With r2SCAN ΔSCF on HSE06 geometries, we obtain for a Si atom (bonded to 4 C at 1.78 to 1.93 Å; 2.3 Å from the defect's centre; 4.4 Å into the 4H-SiC from the interface at the Si face (0001) of 4H-SiC) at a Si vacancy (charge -2; 5.8 Å into the 4H-SiC from the interface at the Si face (0001) of 4H-SiC) in a stack of SiO2 on 4H-SiC(0001) and (000-1) (remark: atoms' shifts narrowly missed their lab check; one small model of the interface; the frozen core made Si's shifts 12% too large in test molecules) a Si 2p core-level shift relative to the mean binding energy inside defect-free 4H-SiC of -0.78 eV. With PBEsol ΔSCF on HSE06 geometries, we obtain for a Si atom (bonded to 3 Si at 2.35 to 2.42 Å; 3.5 Å from the defect's centre; 6.8 Å into the Si from the other interface) at a Si vacancy (charge -2; 8.6 Å into the Si from the interface) in a stack of SiO2-covered Si(110) (remark: atoms' shifts narrowly missed their lab check; one small model of the interface; the frozen core made Si's shifts 12% too large in test molecules) a ΔBE(Si 2p) vs. the interior mean of defect-free Si of -0.92 eV, a Si 2p binding energy shift due to initial-state effects, relative to the line averaged over the silicon interior before the defect is introduced of -0.76 eV and a final-state relaxation part of the Si 2p chemical shift vs. the average line inside defect-free silicon of -0.16 eV. With PBEsol ΔSCF on HSE06 geometries, we obtain for a Si atom (bonded to 1 H at 1.50 Å and 3 Si at 2.36 to 2.43 Å; bonded to the added H; 0.8 Å into the Si from the interface) at an O vacancy with added H (charge +1; 0.1 Å into the Si from the interface) in a stack of Si4O5N2-covered Si(001) (remark: atoms' shifts narrowly missed their lab check; one small model of the interface; the frozen core made Si's shifts 12% too large in test molecules) a Si 2p core-level shift relative to the same atom in the defect-free structure of -0.32 eV, a Si 2p core-level shift in the initial-state approximation, with respect to the same atom in the absence of the defect of -0.25 eV and a ΔE_B^final(Si 2p), screening term only, vs. the same atom without the defect of -0.07 eV.